Simulation summary

compound; system; theory; remark; one third of the trace of the 139La hyperfine tensor A, atom with the most spin, charge state -1 [MHz]
O vacancy with added NH near the a-La₂O₃/a-SiO₂ interface; in the amorphous La₂O₃, 1.8 Å away from interface 1; hybrid DFT (HSE06); "one site in one model; this method missed its lab check"; 142.9